compound & symmetry & system & theory & remark & isotropic ²⁹Si hyperfine coupling a [MHz] & axial ²⁹Si hyperfine coupling b (A∥ = a + 2b) [MHz] \\
\hline
diamond cubic Si & Fd-3m & Zn on Si's site next to Zn on Si's site, charge -1, spin 1/2, about C2h symmetry, nucleus: Si with 3 Si at 2.33 to 2.36 Å and 1 Zn at 2.38 Å, with the most spin, mean of 4 alike & PBEsol on HSE06 geometries & probably depends on the cell's size; the isotropic part lacks core polarization & -27.9 & -9.78 \\
4H-SiC & - & W on the Si site (W_Si), 4H polytype, charge 0, spin 1, on the quasi-cubic site of Si, about C3v symmetry, nucleus: Si with 4 C at 1.87 to 1.89 Å, 3.13 Å from the atom with the most spin, mean of 6 alike & PBEsol on HSE06 geometries & the isotropic part lacks core polarization & -31.9 & -1.63 \\